| compound | symmetry | system | method | remark | result |
|---|---|---|---|---|---|
| B2CaS4 | Cccm | holes | r²SCAN + SOC | - | thermopower at 600 K for a doping level of 1e+18 cm⁻³ 659 μV K⁻¹; thermopower at 600 K for a doping level of 1e+19 cm⁻³ 461 μV K⁻¹; thermopower at 600 K for a doping level of 1e+20 cm⁻³ 267 μV K⁻¹; thermopower at 600 K for a doping level of 1e+21 cm⁻³ 98 μV K⁻¹ |
| Ba3In2O11Zn5 | F-43m | electrons | HSE06 + SOC | - | thermopower at 300 K for a doping level of 1e+18 cm⁻³ -335 μV K⁻¹; thermopower at 300 K for a doping level of 1e+19 cm⁻³ -153 μV K⁻¹; thermopower at 300 K for a doping level of 1e+20 cm⁻³ -42 μV K⁻¹ |
| AlO5ScSr2 | Ima2 | T/K = 300 | r²SCAN | - | lattice heat conductivity 2.8 W m⁻¹ K⁻¹; lattice thermal conductivity without isotope scattering 2.8 W m⁻¹ K⁻¹; lattice thermal conductivity of a polycrystal with 100 nm grains 2.4 W m⁻¹ K⁻¹; thermal diffusivity of the lattice 1.2 mm²/s; constant-volume volumetric heat capacity ρc_v 2.36 MJ/(m³ K); heat-capacity-weighted anharmonic linewidth-to-frequency ratio in percent 3.3 |
| AgAs3Sn2 | Cc | electrons | HSE06 + SOC | - | (PF/τ)_max (300 K, abs(S) ≥ 100 μV/K) 1.8 ×10¹⁰ W/(m K² s); (PF/τ)_max (600 K, abs(S) ≥ 100 μV/K) 17 ×10¹⁰ W/(m K² s); (PF/τ)_max (900 K, abs(S) ≥ 100 μV/K) 42 ×10¹⁰ W/(m K² s) |
| β-As2Te3 | R-3m | - | r²SCAN + SOC | The undoped crystal's own electrons and holes change the coefficient by 10 μV/K or more up to 10¹⁸ per cm³ at 300 K, up to 10¹⁹ at 600 K and up to 10²⁰ at 900 K, and the second set's often at heavier doping and lower temperature too. Those values, of which some even have their sign reversed, hang on the gap, and on giving electrons and holes the same relaxation time. r2SCAN usually makes a gap too narrow. HSE06 gives these bands a gap of 0.38 eV | Seebeck coefficient α at 300 K without doping -99 μV K⁻¹; Seebeck coefficient α at 600 K without doping -60 μV K⁻¹; Seebeck coefficient α at 900 K without doping -56 μV K⁻¹ |
| AlCsMo2O8 | P-3m1 | electrons | r²SCAN + SOC | The electrons are so heavy that they may hop rather than move in bands, which the calculation assumes | thermopower at 300 K for a doping level of 1e+18 cm⁻³ -747 μV K⁻¹; thermopower at 300 K for a doping level of 1e+19 cm⁻³ -549 μV K⁻¹; thermopower at 300 K for a doping level of 1e+20 cm⁻³ -352 μV K⁻¹; thermopower at 300 K for a doping level of 1e+21 cm⁻³ -169 μV K⁻¹ |
| As2CuMg2O8 | P-1 | - | r²SCAN | - | 1D u_rms(Cu) at 298 K 0.083 angstrom; 1D u_rms(Mg) at 298 K 0.085 angstrom; 1D u_rms(As) at 298 K 0.070 angstrom; 1D u_rms(O) at 298 K 0.092 angstrom |
| AgGaSe4Zn2 | I-42m | - | r²SCAN | - | electronic dielectric constant 7.07; ionic dielectric constant ε_ion 2.98; refractive index 2.66; optical birefringence 0.007; below-gap reflectance 0.206; αel 30.4 Å³ per formula unit |
| FeP4 | C2221 | - | r²SCAN | - | elastic stiffness constant C11 373 GPa; elastic stiffness constant C12 93.7 GPa; elastic stiffness constant C13 32.8 GPa; elastic stiffness constant C22 313 GPa; elastic stiffness constant C23 16.5 GPa; elastic stiffness constant C33 359 GPa |
| AsSeY | Pnma | - | r²SCAN | - | RMS atomic displacement (Se, a axis, 298 K) 0.081 angstrom; r.m.s. amplitude of vibration of selenium parallel to the b axis at 298 K 0.074 angstrom; rms displacement of Se along c at 298 K 0.075 angstrom |
| Si3Sr5 | I4/mcm | - | HSE06 + SOC | - | intrinsic a-axis conductivity normalised by the relaxation time τ at 300 K 17 ×10¹⁸ per Ω m s; intrinsic a-axis conductivity normalised by the relaxation time τ at 600 K 23 ×10¹⁸ per Ω m s; intrinsic a-axis conductivity normalised by the relaxation time τ at 900 K 29 ×10¹⁸ per Ω m s; undoped electrical conductivity over relaxation time along the c axis at 300 K 7.5 ×10¹⁸ per Ω m s; undoped electrical conductivity over relaxation time along the c axis at 600 K 8.0 ×10¹⁸ per Ω m s; undoped electrical conductivity over relaxation time along the c axis at 900 K 9.5 ×10¹⁸ per Ω m s |
| La2Ni2Zn | Immm | - | r²SCAN | - | RMS atomic displacement (Zn, a axis, 298 K) 0.101 angstrom; r.m.s. amplitude of vibration of zinc parallel to the b axis at 298 K 0.102 angstrom; rms displacement of Zn along c at 298 K 0.118 angstrom |
| BiCu2F8Na | I422 | - | r²SCAN | - | high-frequency edge of the phonon DOS 556 cm⁻¹; highest zone-centre LO frequency 547 cm⁻¹; mean phonon frequency 243 cm⁻¹; TD derived from the average phonon frequency 466 K; largest gap in the phonon spectrum 28 cm⁻¹; vibrational energy at 0 K 45.1 meV per atom |
| FeGeF6 | P-1 | - | r²SCAN+U | - | mean Fe on-site force constant 179 N/m; mean Ge on-site force constant 588 N/m; mean F on-site force constant 157 N/m |
| LiNaSe | Pnma | holes | HSE06 + SOC | - | thermopower at 300 K for a doping level of 1e+18 cm⁻³ 538 μV K⁻¹; thermopower at 300 K for a doping level of 1e+19 cm⁻³ 344 μV K⁻¹; thermopower at 300 K for a doping level of 1e+20 cm⁻³ 175 μV K⁻¹; thermopower at 300 K for a doping level of 1e+21 cm⁻³ 59 μV K⁻¹ |
| As2O8ScY | I-4m2 | - | r²SCAN | - | 1D u_rms(Y) at 298 K 0.063 angstrom; 1D u_rms(Sc) at 298 K 0.073 angstrom; 1D u_rms(As) at 298 K 0.062 angstrom; 1D u_rms(O) at 298 K 0.091 angstrom |